Q: What does r2SCAN+rVV10 give for KBOS (Ima2)?
A: The net magnetic moment μ is 0.00 μB/atom.

Q: What does DFT-PBE give for K2NiF4-type dipotassium tetrafluorozincate?
A: The net magnetic moment μ is 0.00 μB/atom.

Task: estimate the hybrid DFT (HSE06) result for NaCuS (Cmme).
Answer: net magnetic moment μ 0.00 μB/atom

Task: estimate the DFT (r2SCAN) result for CsLiPb2 (I-42d).
Answer: net magnetic moment μ 0.00 μB/atom

Task: estimate the DFT (r2SCAN) result for W3O8Cl2 (P6).
Answer: net magnetic moment μ 0.00 μB/atom

Task: estimate the r2SCAN+rVV10 result for In5P3S3 (Pmm2).
Answer: net magnetic moment μ 0.00 μB/atom

Q: What does r2SCAN+U give for Sr2VTcO6 (Cmmm)?
A: The net magnetic moment μ is 0.10 μB/atom.

Task: estimate the DFT-PBE result for Cs2PoO3 (P-3).
Answer: net magnetic moment μ 0.00 μB/atom

Q: What does r2SCAN+D4 give for thorium nitride bromide (P4/nmm)?
A: The net magnetic moment μ is 0.00 μB/atom.

Task: estimate the DFT (r2SCAN) result for MgNi2 (Fd-3m) (remark: the magnetic order is undecided).
Answer: net magnetic moment μ 0.19 μB/atom

Task: estimate the DFT (r2SCAN) result for ZnGa3AsTe4 (P1).
Answer: net magnetic moment μ 0.00 μB/atom

Q: What does DFT (r2SCAN) give for CsRbLi2Si4 (Imma)?
A: The net magnetic moment μ is 0.00 μB/atom.

Task: estimate the DFT (r2SCAN) result for heptascandium decachloride (Cm).
Answer: net magnetic moment μ 0.02 μB/atom

Q: What does r2SCAN+rVV10 give for CrTiV2O6 (R3)?
A: The net magnetic moment μ is 0.20 μB/atom.

Q: What does DFT (r2SCAN) give for YV2Al4 (I4/mmm)?
A: The net magnetic moment μ is 0.00 μB/atom.

Task: estimate the DFT (r2SCAN) result for BaLa2S4 (Cc).
Answer: net magnetic moment μ 0.00 μB/atom